Computed values

1. Cd2SSe [P3m1]: HSE06@PBE theoretical bandgap energy 1.47 eV
2. In4AlAs4Sb [Cm], neutral Sb_i, pure-element reservoirs, 30-atom supercell: PET-OMat-S (machine-learned potential) defect formation energy 2.83 eV
3. rock salt hafnium carbide [Fm-3m], (001) surface plane, 9.2 Å thick layer: SevenNet-l3i5 (machine-learned potential) E_surf 1.91 J m⁻²; vs measured: HfC (phase not stated): mean surface energy 1.825 J/m² (1773 K, multiphase equilibrium)
4. rhombohedral nickel selenide: PBEsol D(E) averaged from about 0.2 eV below to about 0.2 eV above EF 0.519 states/eV per atom
5. YSeH [P-6m2]: PBEsol theoretical smallest direct gap 1.765 eV
6. PbSbAsO6 [P-31c]: r2SCAN direction-averaged hole mass mh (harmonic mean) 0.649 mₑ
7. Sb4SeS3I4 [Pm]: PBE+D3(BJ) direction-averaged hole mass mh (harmonic mean) 1.121 mₑ, SbSeI–SbSI mixing energy (Pnma endmembers as reference) 1.884 meV per atom
8. SrF2 [Pnma], (010) surface, 5.7 Å film: HSE06@PBE theoretical bandgap energy 8.12 eV
9. PtS2 (platinum disulfide), 2D sheet: HSE06@PBE VBM depth below vacuum 6.98 eV
10. hafnium zirconium oxide (Hf3ZrO8) [Pmm2], neutral Zr_i, pure-element reservoirs, 24-atom supercell: LDA (remark: doubtful: it includes the strain energy of another functional's geometry) defect formation energy 1.68 eV
11. TiPd4Te6Se4 [P3m1]: PBE D(E) averaged from about 0.4 eV below to about 0.4 eV above EF 0.494 states/eV per atom
12. gallium aluminum arsenide (Ga2AlAs3) [P3m1], (11-20) surface plane, 10.2 Å thick layer: PBE E_surf 0.62 J m⁻²
13. alpha-cristobalite silica: PBE+D3(BJ) (remark: doubtful: it includes the strain energy of another functional's geometry) E_f -2.80 eV/atom; vs measured: formation enthalpy -909.5 kJ/mol (α-cristobalite, 298 K)
14. BiSeBr (bismuth selenobromide) [Pnma]: MS2 direction-averaged hole mass mh (harmonic mean) 1.272 mₑ
15. chalcopyrite silver indium selenide [I-42d], neutral Ag_In, 32-site supercell: PBEsol theoretical electronic gap between occupied and empty levels 0.000 eV
16. TaWGe2Si2 [C2/m], (100) surface plane, 16.4 Å thick layer: PBE E_surf 1.71 J m⁻²